Simulation summary

- Cu<sub>3</sub>HfSe<sub>3</sub>S [R3m]: hybrid DFT (HSE06) (remark: doubtful: this method may have relaxed the cell to another structure than the given one) ΔE<sub>f</sub> -0.65 eV per atom
- CsRb2Au3Bi2 [R-3m]: DFT-PBEsol ΔE<sub>f</sub> -0.34 eV per atom